Relaxed structures from a DFT study of B on Ga's site next to a vacancy of N in GaN (P63mc)

They can include metastable forms, forms that only their symmetry keeps from distorting, and reference structures, such as a clean host or a free molecule. Many lattices were held, and may come from another functional. Learned potentials proposed many of the starting structures, and made any amorphous part.

A supercell with the defect (1 B, 35 Ga and 35 N atoms, charge +1), relaxed in r2SCAN:
71
Lattice="-7.9599 2.7574 5.1846 7.9599 -2.7574 5.1846 4.7759 8.2721 5.1846" pbc="T T T"
N 0.021 1.789 1.95
Ga 1.588 0.821 2.612
Ga -1.597 0.915 2.599
N 6.356 -1.834 4.536
N 4.773 0.922 4.549
N -3.186 3.685 4.537
N 0.012 3.674 4.544
N -1.667 0.931 4.557
N 1.579 0.926 4.562
N 3.23 3.724 4.55
Ga 4.769 -0.916 5.186
Ga -0.036 1.839 5.185
Ga 6.388 1.809 5.183
Ga -3.285 1.867 5.18
Ga 3.19 1.864 5.185
Ga -1.585 4.59 5.183
Ga 1.609 4.603 5.187
Ga 4.848 4.646 5.18
Ga 3.273 7.376 5.181
N -3.254 1.838 7.13
N -0.018 1.827 7.148
N 3.174 1.849 7.15
N 6.379 1.829 7.136
N -4.808 4.557 7.134
N -1.591 4.584 7.14
N 1.597 4.603 7.143
N 4.802 4.639 7.134
N 7.944 4.646 7.134
N 3.248 7.349 7.134
N 0.019 7.362 7.149
N 4.767 -0.923 7.15
Ga 1.582 0.903 7.742
Ga -0.021 9.203 7.746
Ga -1.634 0.923 7.77
Ga 4.779 0.927 7.772
Ga 7.976 0.897 7.773
Ga -3.191 3.678 7.778
Ga 0.008 3.67 7.782
Ga 3.195 3.699 7.78
Ga 6.379 3.674 7.777
Ga 9.545 3.695 7.78
Ga -4.788 6.424 7.775
Ga -1.579 6.422 7.773
Ga 1.621 6.441 7.778
Ga 4.87 6.481 7.794
Ga 7.856 6.489 7.792
N 0.03 3.611 9.738
N 3.161 3.633 9.739
N 6.387 3.676 9.734
N 9.618 3.691 9.738
N -1.576 6.414 9.724
N 4.762 6.427 9.745
N 7.951 6.438 9.74
N 1.555 6.477 9.737
N 1.587 0.606 9.761
N -2.913 9.341 9.762
N -0.275 9.345 9.762
B -1.597 10.105 9.863
Ga 0.02 1.748 10.365
Ga 3.153 1.76 10.364
Ga 1.582 4.604 10.371
Ga 4.772 4.57 10.371
Ga 7.99 4.596 10.369
Ga -0.058 7.411 10.368
Ga 3.166 7.359 10.374
Ga 6.359 7.351 10.363
N 1.589 4.608 12.325
N 4.778 4.588 12.336
N 3.188 7.351 12.335
N 6.363 7.353 12.287
Ga 4.789 6.438 12.929

A supercell with the defect (1 B, 35 Ga and 35 N atoms, charge +1), relaxed in HSE06:
71
Lattice="-7.9599 2.7574 5.1846 7.9599 -2.7574 5.1846 4.7759 8.2721 5.1846" pbc="T T T"
N 0.018 1.791 1.95
Ga 1.588 0.838 2.616
Ga -1.597 0.915 2.6
N 6.357 -1.834 4.537
N 4.773 0.922 4.549
N -3.186 3.684 4.539
N 0.012 3.675 4.545
N -1.666 0.93 4.558
N 1.58 0.928 4.564
N 3.23 3.724 4.55
Ga 4.77 -0.916 5.186
Ga -0.035 1.84 5.186
Ga 6.387 1.81 5.183
Ga -3.283 1.868 5.18
Ga 3.192 1.864 5.185
Ga -1.585 4.59 5.184
Ga 1.609 4.603 5.186
Ga 4.849 4.646 5.18
Ga 3.272 7.378 5.18
N -3.25 1.838 7.13
N -0.015 1.828 7.148
N 6.378 1.831 7.137
N -4.806 4.558 7.134
N -1.591 4.584 7.141
N 1.596 4.603 7.144
N 4.801 4.637 7.135
N 7.945 4.642 7.135
N 3.244 7.35 7.133
N 4.767 -0.923 7.151
N 3.175 1.847 7.15
N 0.016 7.362 7.15
Ga 1.583 0.901 7.737
Ga -0.022 9.204 7.741
Ga -1.629 0.923 7.769
Ga 4.779 0.926 7.773
Ga 7.974 0.9 7.773
Ga -3.191 3.677 7.779
Ga 0.008 3.67 7.782
Ga 3.193 3.696 7.779
Ga 6.378 3.675 7.777
Ga 9.548 3.692 7.779
Ga -4.786 6.426 7.775
Ga -1.58 6.423 7.773
Ga 1.617 6.441 7.777
Ga 4.856 6.474 7.797
Ga 7.871 6.479 7.795
N 0.029 3.612 9.739
N 3.161 3.632 9.739
N 6.386 3.676 9.735
N 9.617 3.691 9.738
N -1.577 6.415 9.725
N 4.76 6.427 9.746
N 7.953 6.437 9.742
N 1.555 6.476 9.737
N 1.587 0.607 9.758
N -2.913 9.342 9.758
N -0.274 9.345 9.759
B -1.596 10.106 9.857
Ga 0.018 1.748 10.365
Ga 3.156 1.76 10.364
Ga 1.581 4.602 10.371
Ga 4.771 4.569 10.37
Ga 7.989 4.595 10.37
Ga -0.059 7.409 10.367
Ga 3.164 7.359 10.374
Ga 6.359 7.352 10.357
N 1.589 4.605 12.325
N 4.778 4.59 12.336
N 3.188 7.351 12.336
N 6.364 7.353 12.283
Ga 4.792 6.44 12.923

A supercell with the defect (1 B, 35 Ga and 35 N atoms, charge +1), relaxed in PBEsol:
71
Lattice="-7.9599 2.7574 5.1846 7.9599 -2.7574 5.1846 4.7759 8.2721 5.1846" pbc="T T T"
N 0.019 1.791 1.949
Ga 1.588 0.828 2.612
Ga -1.597 0.915 2.599
N 6.355 -1.834 4.535
N 4.772 0.922 4.548
N -3.186 3.685 4.536
N 0.012 3.674 4.544
N 3.229 3.723 4.55
N -1.666 0.93 4.557
N 1.579 0.926 4.562
Ga 4.768 -0.916 5.186
Ga -0.035 1.839 5.185
Ga 6.387 1.809 5.183
Ga -3.283 1.867 5.179
Ga 3.19 1.863 5.185
Ga -1.585 4.59 5.183
Ga 1.608 4.603 5.186
Ga 4.847 4.645 5.179
Ga 3.272 7.375 5.18
N -3.252 1.839 7.129
N -0.017 1.828 7.148
N 3.174 1.849 7.15
N 6.379 1.83 7.136
N -4.806 4.558 7.133
N -1.591 4.584 7.139
N 1.596 4.603 7.142
N 4.801 4.638 7.133
N 7.945 4.643 7.133
N 3.246 7.349 7.132
N 0.018 7.362 7.15
N 4.766 -0.923 7.15
Ga 1.582 0.903 7.743
Ga -0.021 9.203 7.747
Ga -1.632 0.923 7.769
Ga 4.78 0.926 7.772
Ga 7.975 0.899 7.773
Ga -3.19 3.678 7.778
Ga 0.008 3.671 7.782
Ga 3.194 3.699 7.78
Ga 6.378 3.674 7.776
Ga 9.546 3.693 7.78
Ga -4.787 6.424 7.775
Ga -1.579 6.423 7.773
Ga 1.62 6.441 7.778
Ga 4.866 6.478 7.794
Ga 7.861 6.485 7.792
N 0.029 3.612 9.738
N 3.162 3.633 9.739
N 6.387 3.676 9.734
N 9.617 3.691 9.738
N -1.576 6.413 9.724
N 4.762 6.427 9.744
N 7.95 6.438 9.74
N 1.556 6.477 9.736
N 1.587 0.607 9.763
N -2.915 9.34 9.764
N -0.274 9.345 9.765
B -1.597 10.105 9.869
Ga 0.019 1.749 10.364
Ga 3.154 1.761 10.364
Ga 1.581 4.603 10.371
Ga 4.772 4.57 10.37
Ga 7.989 4.596 10.369
Ga -0.057 7.41 10.367
Ga 3.166 7.358 10.374
Ga 6.359 7.351 10.363
N 1.589 4.607 12.324
N 4.778 4.589 12.336
N 3.189 7.351 12.335
N 6.363 7.353 12.288
Ga 4.79 6.439 12.929

A supercell with the defect (1 B, 35 Ga and 35 N atoms, charge +1), relaxed in RPBE:
71
Lattice="-7.9599 2.7574 5.1846 7.9599 -2.7574 5.1846 4.7759 8.2721 5.1846" pbc="T T T"
N 0.024 1.782 1.949
Ga 1.588 0.794 2.599
Ga -1.597 0.915 2.599
N 6.352 -1.833 4.534
N 4.771 0.923 4.549
N -3.186 3.686 4.535
N 0.014 3.672 4.544
N 3.231 3.725 4.55
N -1.67 0.931 4.558
N 1.579 0.922 4.555
Ga 4.764 -0.917 5.184
Ga -0.035 1.835 5.183
Ga 6.389 1.807 5.182
Ga -3.286 1.868 5.179
Ga 3.186 1.864 5.183
Ga -1.584 4.589 5.182
Ga 1.609 4.603 5.186
Ga 4.849 4.646 5.179
Ga 3.274 7.376 5.18
N -3.263 1.839 7.129
N -0.02 1.826 7.149
N 6.382 1.827 7.136
N -4.812 4.552 7.133
N -1.59 4.583 7.139
N 1.597 4.604 7.143
N 4.807 4.645 7.133
N 7.942 4.652 7.134
N 3.257 7.349 7.133
N 4.765 -0.924 7.151
N 3.172 1.852 7.151
N 0.023 7.364 7.151
Ga -1.641 0.924 7.767
Ga 1.581 0.904 7.75
Ga 4.779 0.927 7.77
Ga 7.979 0.892 7.772
Ga -3.192 3.679 7.778
Ga 0.01 3.67 7.782
Ga 3.198 3.705 7.78
Ga 6.38 3.672 7.776
Ga 9.542 3.698 7.78
Ga -4.791 6.42 7.774
Ga -1.577 6.422 7.771
Ga 1.628 6.442 7.777
Ga 4.896 6.494 7.781
Ga 7.831 6.502 7.778
Ga -0.022 9.203 7.755
N 0.032 3.608 9.739
N 3.162 3.633 9.74
N 6.389 3.676 9.734
N 9.619 3.693 9.739
N -1.574 6.411 9.722
N 4.765 6.428 9.737
N 7.946 6.44 9.732
N 1.555 6.479 9.737
N 1.586 0.601 9.776
N -2.91 9.343 9.777
N -0.279 9.348 9.778
B -1.597 10.105 9.879
Ga 0.019 1.746 10.365
Ga 3.152 1.761 10.363
Ga 1.582 4.606 10.371
Ga 4.773 4.572 10.368
Ga 7.99 4.599 10.367
Ga -0.057 7.412 10.367
Ga 3.169 7.357 10.372
Ga 6.358 7.351 10.368
N 1.588 4.61 12.325
N 4.777 4.588 12.337
N 3.189 7.35 12.336
N 6.362 7.353 12.294
Ga 4.788 6.437 12.937
